| crystal | system | functional | remark | result |
|---|---|---|---|---|
| the reaction Al(CH3)2Cl* → Al(CH3)Cl* + CH3* on Al/Ir-terminated IrAl(110) | - | r2SCAN+rVV10//rev-vdW-DF2 | this method puts whole depositions too far uphill | ΔE_rxn (species adsorbed separately) -0.16 eV |
| loss of one H atom from adsorbed SiH3F to the surface, forming SiH2F* and H*, on Si-terminated TaSi2(10-12) | - | RPBE//rev-vdW-DF2 | not checked against measurements | ΔE_rxn (species adsorbed separately) -0.24 eV |
| the reaction Ir(CH2CHCH2)3* + H* → Ir(CH2CHCH2)2* + CH3CHCH2* on Ir(111) | - | r2SCAN+rVV10//rev-vdW-DF2 | this method puts whole depositions too far uphill | ΔE_rxn (species adsorbed separately) -3.01 eV |
| bare Ru(0001) | reaction HfCp(NMe2)3 → C11H22HfN3* + H* (by C-H scission; HfCp(NMe2)3 = (cyclopentadienyl)tris(dimethylamido)hafnium), 1.01 nm² cell | RPBE//r2SCAN+rVV10 | not checked against measurements | reaction energy from the separated reactants to the adsorbed products 0.64 eV |
| otherwise clean silicon (001)-(2×1) surface | reaction PH* → P* + H* (decomposition of an adsorbed fragment; the group's H moves to a surface Si atom that is bonded to its site) bridging neighbouring atoms of two dimers in one row (Si and Si), 2.36 nm² simulation cell | RPBE//r2SCAN+rVV10 | not checked against measurements; the surface rearranged as it relaxed | reaction energy to the product, at the best site found -0.98 eV |
| hydroxylated (-111) surface of monoclinic ZrO2, bearing 4.5 bridging OH groups per square nanometre | reaction O-H* + ZrCp(NMe2)3 → O-Zr(NMe2)3* + CpH (first ligand exchange), 1.33 nm² simulation cell | HSE06-D3(BJ)//r2SCAN+rVV10 | not checked against measurements | reaction energy ΔE, separated reactants → separated products -2.66 eV; reaction energy to the adsorbed product state, referenced to the separated reactants, before desorption -3.47 eV; desorption energy E_des (gaseous product) 0.81 eV |
| amorphous Si2N2O | reaction Si-O + HF → Si-F + H-O of one molecule with one Si-O bond, at one 1.63 Å bond picked for a low transition state, with the attacked Si bonded to 3 O and 1 N, and the leaving O to 2 Si at an angle of 120° to the bond | r2SCAN+rVV10 | this method missed its lab check on reaction energies; a learned potential made the glass; the attacked bond doesn't fully break | reaction energy ΔE referenced to the isolated molecule and the bare glass, negative if favorable -1.10 eV |
| surface reaction AlF(ads) + H(ads) → Al(ads) + HF(ads) on Al/Rh-terminated RhAl(110) | - | rev-vdW-DF2 | this method puts whole depositions too far uphill | ΔE_rxn (species adsorbed separately) 2.49 eV |
| the reaction MoO2I2* → MoOI2* + O* on Mo(111) | - | optB88-vdW//rev-vdW-DF2 | this method puts whole depositions too far uphill; a bond is so stretched that an adsorbate may be little more than its pieces | ΔE_rxn (species adsorbed separately) 0.20 eV |
| reaction Ni(EtCp)* → Ni* + (EtCp)* on Ni(111) | - | optB88-vdW//rev-vdW-DF2 | this method puts whole depositions too far uphill | ΔE_rxn (species adsorbed separately) 0.36 eV |
| a-SiO2 with an OH site density of 4.1 sites/nm² | reaction O-H* + RuCp2 → O-Ru(C5H5)* + CpH (RuCp2 = bis(cyclopentadienyl)ruthenium) at a full inhibitor layer of acetic acid (bound by AcOH + OH* → C2H3O2* + H2O; 3.4 per nm²), 1.45 nm² periodic slab model | rev-vdW-DF2//r2SCAN+rVV10 | not checked against measurements; one patch of a glass that a learned potential made; the separated products may be too high; the slab has a lower form | overall reaction energy, separated reactants to separated products 2.18 eV |
| otherwise clean 1 ML Ge/Si(001)-(2×1) | reaction GeH2* → Ge* + H2(g) (elimination from an adsorbed fragment; the group's H leaves with one of its own H atoms) bridging the two atoms of one dimer (Ge and Ge), 2.36 nm² simulation cell | HSE06-D3(BJ)//r2SCAN+rVV10 | not checked against measurements; the surface rearranged as it relaxed | reaction energy ΔEr to the isolated products 0.68 eV; reaction energy to the adsorbed products, before desorption 0.57 eV; desorption energy E_des (gaseous product) 0.11 eV |
| Mo–ligand bond scission in Mo(N(CH3)2)* forming Mo* and N(CH3)2* on Mo5Si3(110) with Si termination | - | RPBE//rev-vdW-DF2 | this method puts whole depositions too far uphill | ΔE_rxn (species adsorbed separately) 0.80 eV |
| a-Al2O3 with an OH site density of 7.2 sites/nm² | reaction HfCl4 → HfCl3* + Cl*, 1.11 nm² periodic slab model | rev-vdW-DF2//r2SCAN+rVV10 | not checked against measurements; one patch of a glass that a learned potential made; other bonds change too; the product is barely a minimum; the slab has a lower form | reaction energy from the separated reactants to the adsorbed products -2.07 eV |
| dissociation of adsorbed Al(C2H5)Cl into adsorbed AlCl and C2H5 on the Al-terminated RuAl(100) surface | - | optB88-vdW//rev-vdW-DF2 | this method puts whole depositions too far uphill | ΔE_rxn (species adsorbed separately) 0.25 eV |
| Ta2O5 (amorphous) | reaction Ta-O + H2O → Ta-OH + H-O of one molecule with one Ta-O bond, at a typical Ta–O–Ta linkage of 141°, breaking bond 1.81 Å, target Ta bonded to 5 O, leaving O to 2 Ta | r2SCAN+rVV10 | this method missed its lab check on reaction energies; a learned potential made the glass; the search is unsure in glasses with a metal; the attacked bond doesn't fully break | reaction energy ΔE referenced to the isolated molecule and the bare glass, negative if favorable -0.08 eV |
| β-Si3N4(0001) surface terminated with 6.0 OH nm⁻² and 6.0 NH nm⁻² | reaction OH* + AcOH → OAc* + H2O (AcOH = acetic acid), 1.50 nm² periodic slab model | r2SCAN+rVV10 | not checked against measurements; the slab has a lower form | reaction energy from the separated reactants to the adsorbed products -0.28 eV; overall reaction energy, separated reactants to separated products -0.06 eV; desorption energy E_des of the gas-phase product 0.22 eV |
| loss of one H atom from adsorbed CH3NCCH2 to the surface, forming CH2CNCH2* and H*, on Si-terminated NiSi2(111) | - | rev-vdW-DF2 | not checked against measurements | ΔE_rxn (species adsorbed separately) 0.72 eV |
| PF3* → PF2* + F* on Rh(211) | - | optB88-vdW//rev-vdW-DF2 | not checked against measurements | ΔE_rxn (species adsorbed separately) -0.12 eV |
| Ti(NH2)Br3(a) → TiBr3(a) + NH2(a), TiN(100), N/Ti termination | - | RPBE//rev-vdW-DF2 | this method puts whole depositions too far uphill | ΔE_rxn (species adsorbed separately) 1.33 eV |
| reaction MoBr4* + SiCl3* → MoBr3* + SiBrCl3* on Mo/Si-terminated tetragonal MoSi2(110) | - | RPBE//rev-vdW-DF2 | this method puts whole depositions too far uphill | ΔE_rxn (species adsorbed separately) 0.68 eV |
| the reaction CH3CH(CH3)O* → CH3C(CH3)O* + H* on Al-terminated γ-TiAl(110) | - | rev-vdW-DF2 | not checked against measurements | ΔE_rxn (species adsorbed separately) 0.10 eV |
| the reaction AlH2(N(CH3)3)* → AlH2* + N(CH3)3* on Al-terminated θ-CuAl2(001) | - | r2SCAN+rVV10//rev-vdW-DF2 | this method puts whole depositions too far uphill | ΔE_rxn (species adsorbed separately) 0.12 eV |
| amorphous Si4O5N2 | reaction Si-N + NH3 → Si-NH2 + H-N of one molecule with one Si-N bond, mean over 3 typical bonds | r2SCAN+rVV10 | this method missed its lab check on reaction energies; a learned potential made the glass; at some sites the attacked bond doesn't fully break | reaction energy ΔE referenced to the isolated molecule and the bare glass, negative if favorable 1.76 eV |